compound  space group  method  remark  magnetic moment [μB per atom]
Co2Pr5B6  #166  r2SCAN  4f moments left out  0.0
Zn4Ca2Sr  #71  LDA  -  0.0
Nb3VS6  P6322  r2SCAN  the magnetic order is undecided  0.0
AlGaAsP  #24  HSE06  -  0.0
AgCaF4  #140  r2SCAN  -  0.0
Pb2BeMgAs4  #82  r2SCAN+rVV10  -  0.0
Ag2GeTe2S  #36  HSE06+D3  -  0.0
In2MgN2  #166  rev-vdW-DF2  -  0.0
Li2O  Fm-3m  r2SCAN0  -  0.0
γ-FeLiO2  -  r2SCAN  -  0.0
Aurivillius-phase Ta2Bi2SrO9  #36  r2SCAN  -  0.0
Ti5Ba2O9  #123  r2SCAN+rVV10  the magnetic order is undecided  0.0
YGe2  Cmmm  r2SCAN  -  0.0
MoTiN2  #59  r2SCANh  -  0.0
IrFeO4  #65  r2SCAN+U  -  0.0
VTi3N4  #221  r2SCAN  -  0.0
wurtzite-stannite Cu2CdGeS4  Pmn21  HSEsol  -  0.0
tetradymite-type Bi2Te2Se  #166  rev-vdW-DF2  -  0.0
PdNaPS4  #140  r2SCAN+rVV10  -  0.0
GaInCu2S4  #82  r2SCANh  -  0.0
SnHgRb2Se4  #121  r2SCAN+rVV10  -  0.0
Ga2Ac2Te  #166  r2SCAN+D4  -  0.0
GeSi7  R3m  HSE06  -  0.0
PtTe  #166  rev-vdW-DF2  -  0.0
VAgCaO4  #62  r2SCAN+U  -  0.0
Y2NiAu  Amm2  r2SCAN  -  0.0
BiZr5  #65  r2SCAN  -  0.1
InO  #221  r2SCAN  -  0.0
KSbS2  #15  HSE06+D3  -  0.0
Hg3La  #194  r2SCAN  -  0.0
CaTe  #119  r2SCAN+rVV10  -  0.0
PtFeZr4  #97  r2SCAN  -  0.4